Ni9Ga3B2C in P-3m1, #164 by DFT-HSE06 (remark: doubtful: the cell and its end members may not have kept one structure) → mixing enthalpy with respect to Pm-3m Ni3GaC and Pm-3m Ni3GaB 4.144 meV/atom